First-principles data

[BEEF-vdW on rescaled rev-vdW-DF2 geometries] subsurface interstitial O under the Si-terminated MnP-type RhSi(011) surface, axes b < a < c, 1.3 O atoms/nm², most stable site 2.15 to 4.3 Å deep (remark: the same calculation in rev-vdW-DF2 missed its lab check on pure metals; a whole plane shifted sideways, so it may depend on the slab's size): absorption energy (O taken from gaseous H2O minus H2, negative if exothermic) = 2.30 eV, energy relative to O on the surface = 2.15 eV
[RPBE on rescaled rev-vdW-DF2 geometries] subsurface interstitial P under the Al/Sc-terminated Al3Sc(111) surface, 1.1 P atoms/nm², most stable site up to 2.15 Å deep (remark: the same calculation in rev-vdW-DF2 missed its lab check on pure metals; a host atom moved far off its site; metastable, as a structure with a displaced host atom lies over 1 eV lower): absorption energy (P taken from gaseous PH3 minus 3/2 H2, negative if exothermic) = 0.56 eV, energy relative to P on the surface = 1.59 eV
[rev-vdW-DF2] subsurface C (interstitial) at stepped Ir(211), 1.4 C atoms/nm², most stable site 2.15 to 4.3 Å deep (remark: this method missed its lab check on pure metals): absorption energy (C taken from gaseous CH4 minus 2 H2, negative if exothermic) = 3.48 eV, energy relative to C on the surface = 2.26 eV
[r2SCAN+rVV10 on rescaled rev-vdW-DF2 geometries] interstitial F atom beneath the Al(111) surface, 2.0 F atoms/nm², most stable site 2.15 to 4.3 Å deep (remark: the same calculation in rev-vdW-DF2 missed its lab check on pure metals): absorption energy (F taken from gaseous HF minus ½ H2, negative if exothermic) = 0.34 eV
[r2SCAN+rVV10 on rescaled rev-vdW-DF2 geometries] interstitial F atom beneath the Rh(111) surface, 1.8 F atoms/nm², most stable site 2.15 to 4.3 Å deep (remark: the same calculation in rev-vdW-DF2 missed its lab check on pure metals; the slab may have a lower magnetic state; metastable, as a structure with a displaced host atom lies lower): absorption energy (F taken from gaseous HF minus ½ H2, negative if exothermic) = 5.12 eV, energy relative to F on the surface = 5.26 eV
[r2SCAN+rVV10 on rescaled rev-vdW-DF2 geometries] subsurface N_i beneath Ni/Si-terminated NiSi(111), axes b < a < c, 1.3 N atoms/nm², most stable site 2.15 to 4.3 Å deep (remark: the same calculation in rev-vdW-DF2 missed its lab check on pure metals): absorption energy (N taken from gaseous NH3 minus 3/2 H2, negative if exothermic) = 2.11 eV, energy relative to N on the surface = 1.96 eV
[r2SCAN+rVV10 on rescaled rev-vdW-DF2 geometries] subsurface B_i beneath Al/Ni-terminated NiAl(110), 1.4 B atoms/nm², most stable site 2.15 to 4.3 Å deep (remark: the same calculation in rev-vdW-DF2 missed its lab check on pure metals; a whole plane shifted sideways, so it may depend on the slab's size): absorption energy (B taken from gaseous BH3 minus 3/2 H2, negative if exothermic) = 1.58 eV, energy relative to B on the surface = 1.89 eV
[rev-vdW-DF2] interstitial Si atom beneath the Ta(110) surface, 1.6 Si atoms/nm², most stable site 2.15 to 4.3 Å deep (remark: this method missed its lab check on pure metals; metastable, as a structure with a displaced host atom lies over 1 eV lower): absorption energy (Si taken from solid Si, negative if exothermic) = 2.48 eV, energy relative to Si on the surface = 3.09 eV